- stetindite (CeSiO4): r²SCAN calculated density 5.06 g cm⁻³, cohesive energy per atom 6.68 eV atom⁻¹
- Sr2BiFeO6 (space group R3): r2SCAN+U calculated density 6.44 g cm⁻³, decomposition energy (negative if stable) 136 meV per atom
- Zr2Cu6Be11 (space group R3m): r²SCAN calculated density 5.41 g cm⁻³, decomposition energy (negative if stable) 33 meV per atom, cohesive energy per atom 4.21 eV atom⁻¹, total density of states (TDOS) at EF 0.41 per eV per atom
- Mo3Te3I (space group R-3): r²SCAN calculated density 6.97 g cm⁻³, decomposition energy (negative if stable) -6 meV per atom, cohesive energy per atom 3.90 eV atom⁻¹, total density of states (TDOS) at EF 0.41 per eV per atom
- wurtzite MgS (space group P6_3mc): r²SCAN calculated density 2.07 g cm⁻³, decomposition energy (negative if stable) 20 meV per atom [experimental value: MgS (cubic, Fm-3m): density 2.68 g/cm³ (298 K)]
- Fe3O2(SO4)2 (space group P-1): r2SCAN+U calculated density 3.74 g cm⁻³
- Cs2InBSe6 (space group P1): r2SCAN+rVV10 calculated density 4.56 g cm⁻³, decomposition energy (negative if stable) 36 meV per atom, cohesive energy per atom 3.45 eV atom⁻¹
- ZrFeBe2 (space group R-3m): r²SCAN calculated density 5.44 g cm⁻³, decomposition energy (negative if stable) 115 meV per atom, cohesive energy per atom 4.61 eV atom⁻¹, total density of states (TDOS) at EF 0.50 per eV per atom
- Re3PN (space group Cmcm): r²SCAN calculated density 16.29 g cm⁻³, decomposition energy (negative if stable) 450 meV per atom, cohesive energy per atom 5.95 eV atom⁻¹, total density of states (TDOS) at EF 0.49 per eV per atom
- Pr2FeAlO6 (space group I4/mmm): r²SCAN calculated density 6.80 g cm⁻³, decomposition energy (negative if stable) 69 meV per atom
- BiSbTeSe2 (space group R3m): r2SCAN+D3 calculated density 6.84 g cm⁻³, decomposition energy (negative if stable) -4 meV per atom
- CdMnSe2 (space group Pna21): r2SCAN+rVV10 calculated density 5.11 g cm⁻³, decomposition energy (negative if stable) 12 meV per atom, cohesive energy per atom 3.36 eV atom⁻¹
- SiH2F2 (space group Amm2): optB86b-vdW calculated density 1.19 g cm⁻³
- TlCdF3 (space group P3m1): r²SCAN calculated density 7.36 g cm⁻³, decomposition energy (negative if stable) 84 meV per atom, cohesive energy per atom 3.33 eV atom⁻¹ [experimental value: TlCdF3 (perovskite (cubic), Pm-3m): density 7.309 g/cm³ (298 K, X-ray)]
- Ba4MnO5 (space group P-1): r2SCAN+U calculated density 5.90 g cm⁻³
- Ir5Se6Br3 (space group P1): r2SCAN+rVV10 calculated density 9.21 g cm⁻³, decomposition energy (negative if stable) 148 meV per atom, cohesive energy per atom 4.42 eV atom⁻¹